Computed values

1. Bi1 Cu3 Se4 (space group I-42m): r2SCAN+D3(BJ) mean atomic volume 23.1 A^3/atom
2. Hg1 S1 Se2 Te3 Zn5 (space group Pm): M08-HX calculated band gap 3.69 eV
3. Al4 C6 Ti3 (space group R-3m): SevenNet-l3i5 (machine-learned potential) formation energy from the elements -0.44 eV/atom
4. Ca1 Ge1 Hg1 (space group P6₃/mmc): BEEF-vdW calculated band gap 0.00 eV
5. Co1 Cu1 La1 P2 (space group I-4m2): mBEEF (remark: doubtful: it relaxed to a cell whose proportions differ from the given one's by over 8%) mean atomic volume 16.2 A^3/atom
6. FeSi2C6P6 (space group P-31m): r2SCAN+rVV10 minimum optical phonon frequency ω_min at the Γ point (imaginary modes negative) 39.19 cm^-1
7. Mo1 O3 Zn1 (space group R-3): PBEsol+DMFT calculated band gap 0.00 eV
8. Al1 As1 In2 P2 (space group I4/mmm): DFT-PBEsol formation energy from the elements -0.09 eV/atom
9. Cd2 Hg3 S2 Te3 (space group Imm2), at 6 GPa: DFT (r2SCAN) length of lattice vector a 4.029 Å, lattice parameter b 5.692 Å, unit cell dimension c 20.41 Å, density 9.038 g/cm^3, mean nearest-neighbor separation 2.770 Å, min. Hg–1NN distance 2.694 Å
10. F6 Ge1 K2 Mn1 (space group R-3): DD-RSH-CAM calculated band gap 6.69 eV
11. Bi2 Sb1 Sc6 Se3 (space group C2/m): r2SCAN+SOC (remark: doubtful: it includes the strain energy of another functional's geometry) formation energy from the elements -1.35 eV/atom
12. Nb (space group Im-3m): WC electronic density of states near the Fermi level (within about 0.2 eV) 1.526 states/eV per atom, average electron speed at the Fermi level 5.622 10⁵ m/s
13. AuLi2 (space group Pnma): DFT (LDA) (remark: doubtful: it includes the strain energy of another functional's geometry) formation energy from the elements -0.45 eV/atom
14. Cd1 Cr1 Pt2 (space group P4/mmm), -1.2% uniaxial strain along [110]: hybrid DFT (HSE06) (remark: doubtful: the run may have ended in a false, metastable or unconverged electronic or spin state) electronic density of states near the Fermi level (within about 0.4 eV) 0.489 states/eV per atom, largest atomic spin magnetic moment 3.296 μB
15. In3AsSb2 (space group Cm): AM05 electronic density of states near the Fermi level (within about 0.2 eV) 0.398 states/eV per atom
16. Ti3S4SeTe (space group P3m1), at 2 GPa: HSE06+D3(BJ) calculated band gap 0.00 eV